{"formula": "Sc5Co4Sn(1 1 0) surface", "sg": "P4/mmm, tetragonal", "case": "6.5 Å thick film", "xc": "DFT-HSE06", "density of states N(E) averaged over approximately EF ± 0.2 eV [states/eV per atom]": 0.386}
{"formula": "SrIrCuZn(11-20) surface", "sg": "R3m, rhombohedral", "case": "4.3 Å thick film", "xc": "DFT-r2SCAN", "density of states N(E) averaged over approximately EF ± 0.2 eV [states/eV per atom]": 0.505}
{"formula": "Nb5V", "sg": "C2/m", "xc": "DFT-HSE06", "density of states N(E) averaged over approximately EF ± 0.2 eV [states/eV per atom]": 1.228}
{"formula": "Mo2ReSe6", "sg": "Cm", "case": "sheet, 2 layers", "xc": "MS-B86bl", "density of states N(E) averaged over approximately EF ± 0.2 eV [states/eV per atom]": 0.459}
{"formula": "Y2InN(0 0 1) surface", "sg": "Cmcm, orthorhombic", "case": "9.6 Å thick film", "xc": "DFT-HSE06", "density of states N(E) averaged over approximately EF ± 0.2 eV [states/eV per atom]": 0.439}
{"formula": "TiNb2Mo3", "sg": "Amm2", "xc": "DFT-HSE06", "density of states N(E) averaged over approximately EF ± 0.2 eV [states/eV per atom]": 0.830}
{"formula": "Zr2TaGe2", "sg": "P4/mbm, tetragonal", "xc": "N12", "density of states N(E) averaged over approximately EF ± 0.2 eV [states/eV per atom]": 0.449}
{"formula": "AgIn4(1 0 0) surface", "sg": "I4/m, tetragonal", "case": "3.4 Å thick film", "xc": "DFT-PBEsol", "remark": "doubtful", "density of states N(E) averaged over approximately EF ± 0.2 eV [states/eV per atom]": 0.695}
{"formula": "BaMgAuGa2(1 0 0) surface", "sg": "Imm2, orthorhombic", "case": "11.1 Å thick film", "xc": "MS-PBEl", "density of states N(E) averaged over approximately EF ± 0.2 eV [states/eV per atom]": 0.660}
{"formula": "BaZn2Al5", "sg": "Immm, orthorhombic", "xc": "DFT-PBEsol", "density of states N(E) averaged over approximately EF ± 0.2 eV [states/eV per atom]": 0.290}
{"formula": "Ta7Nb", "sg": "I4/mmm", "xc": "DFT (LDA)", "density of states N(E) averaged over approximately EF ± 0.2 eV [states/eV per atom]": 1.380}
{"formula": "LaIn3Bi2(0 0 1) surface", "sg": "C2/c, monoclinic", "case": "13.8 Å thick film", "xc": "r2SCAN+SOC", "remark": "doubtful", "density of states N(E) averaged over approximately EF ± 0.2 eV [states/eV per atom]": 0.395}
{"formula": "CoAl2Si2(0 1 0) surface", "sg": "C2/m, monoclinic", "case": "3.7 Å thick film", "xc": "DFT (LDA)", "density of states N(E) averaged over approximately EF ± 0.2 eV [states/eV per atom]": 0.617}
{"formula": "Mn2FeSn", "sg": "F-43m, cubic", "xc": "HISS", "density of states N(E) averaged over approximately EF ± 0.2 eV [states/eV per atom]": 0.489, "spin polarisation near the Fermi level [%]": -61.84, "maximum local spin moment [μB]": 4.258}
{"formula": "BaSrPtZn", "sg": "R3m", "case": "(11-20) surface, 4.4 Å film", "xc": "DFT (LDA)", "density of states N(E) averaged over approximately EF ± 0.2 eV [states/eV per atom]": 0.376}
{"formula": "Zr2AgAl2(1 0 0) surface", "sg": "P4/mbm, tetragonal", "case": "9.9 Å thick film", "xc": "r2SCAN+SOC", "density of states N(E) averaged over approximately EF ± 0.2 eV [states/eV per atom]": 0.647}
{"formula": "ordered LaIn0.5Ga0.5(1 1 0) surface", "sg": "Fm-3m, cubic", "case": "13.5 Å thick film", "xc": "DFT-r2SCAN", "density of states N(E) averaged over approximately EF ± 0.2 eV [states/eV per atom]": 0.699}
{"formula": "BaPt2As(1 1 0) surface", "sg": "I-42d, tetragonal", "case": "5.5 Å thick film", "xc": "DFT-HSE06", "density of states N(E) averaged over approximately EF ± 0.2 eV [states/eV per atom]": 0.279}
{"formula": "Sc3Ru2NiSn3", "case": "(10-10)-oriented film, thickness ≈ 13 Å, indices referred to the ordered cell, Lu substituted for the outermost Sc", "xc": "DFT-r2SCAN", "density of states N(E) averaged over approximately EF ± 0.2 eV [states/eV per atom]": 0.775}
{"formula": "Sc3Pd2Zn3(10-10) surface", "sg": "P-62m, hexagonal", "case": "17.9 Å thick film", "xc": "DFT-PBEsol", "density of states N(E) averaged over approximately EF ± 0.2 eV [states/eV per atom]": 0.771}
{"formula": "CaMn2NP", "case": "(100) film, about 7 Å thick (on the ordered crystal's own axes)", "xc": "DFT-PBEsol", "density of states N(E) averaged over approximately EF ± 0.2 eV [states/eV per atom]": 0.648, "spin polarisation near the Fermi level [%]": -2.40, "maximum local spin moment [μB]": 1.920}
{"formula": "YNb2B6", "case": "(10-10)-oriented film, ~14 Å thick ({11-20} of the parent hexagonal lattice), outermost Nb replaced by V", "xc": "DFT-HSE06", "density of states N(E) averaged over approximately EF ± 0.2 eV [states/eV per atom]": 0.189}
{"formula": "Hf2ZnIn", "case": "(110) film, about 8 Å thick, with Ga for the outermost In", "xc": "DFT-PBEsol", "density of states N(E) averaged over approximately EF ± 0.2 eV [states/eV per atom]": 0.887}
{"formula": "Ba2IrPdIn4(0 1 0) surface", "sg": "Amm2, orthorhombic", "case": "11.3 Å thick film", "xc": "DFT-r2SCAN", "density of states N(E) averaged over approximately EF ± 0.2 eV [states/eV per atom]": 0.575}
{"formula": "NiSn3", "sg": "P6_3/m, hexagonal", "xc": "DFT-PBEsol", "density of states N(E) averaged over approximately EF ± 0.2 eV [states/eV per atom]": 0.372}
{"formula": "RuRh2Pd(11-20) surface", "sg": "R-3m, rhombohedral", "case": "8.0 Å thick film", "xc": "DFT-r2SCAN", "density of states N(E) averaged over approximately EF ± 0.2 eV [states/eV per atom]": 1.275}
{"formula": "Ru3Co2Cu(0 1 0) surface", "sg": "Amm2, orthorhombic", "case": "6.6 Å thick film", "xc": "DFT-PBEsol", "density of states N(E) averaged over approximately EF ± 0.2 eV [states/eV per atom]": 1.386, "spin polarisation near the Fermi level [%]": 3.33, "maximum local spin moment [μB]": 1.644}
{"formula": "Sc3RhNi2Sn3(10-10) surface", "sg": "P-62m, hexagonal", "case": "18.8 Å thick film", "xc": "BEEF-vdW", "density of states N(E) averaged over approximately EF ± 0.2 eV [states/eV per atom]": 0.550}
{"formula": "ordered Hf0.75Ti0.25P", "sg": "P3m1, trigonal", "xc": "DFT-HSE06", "density of states N(E) averaged over approximately EF ± 0.2 eV [states/eV per atom]": 0.229}
{"formula": "NiSeS", "sg": "R-3m, rhombohedral", "case": "nanosheet, 1 layer thick", "xc": "OFR2", "density of states N(E) averaged over approximately EF ± 0.2 eV [states/eV per atom]": 0.433}
{"formula": "CuZnBi(1 1 0) surface", "sg": "F-43m, cubic", "case": "4.4 Å thick film", "xc": "BEEF-vdW", "remark": "doubtful", "density of states N(E) averaged over approximately EF ± 0.2 eV [states/eV per atom]": 0.260}
{"formula": "Al5S8(0 0 1) surface", "sg": "F-43m, cubic", "case": "4.9 Å thick film", "xc": "DFT-PBEsol", "density of states N(E) averaged over approximately EF ± 0.2 eV [states/eV per atom]": 0.394}